Calculated properties

At the r²SCAN+rVV10 level, the reaction AsH3(g) → AsH2* + H* (dissociative adsorption; AsH2 goes to the Ga atom and H to the As atom) at two bonded surface atoms (bare Ga and bare As) on bare (110) face of GaAs with +3.0% strain parallel to the surface (1.44 nm² cell) shows a Bader charge of the reacting Ga atom at the transition state of 0.71 e and a Bader charge of the reacting H atom at the transition state of 0.01 e.